At the PET-OMat-S (machine-learned potential) level, TaVPt6 [Cmmm] shows a S-wave velocity of the polycrystalline material of 2.317 km s⁻¹ and a Debye temperature derived from elastic moduli of 310.1 K.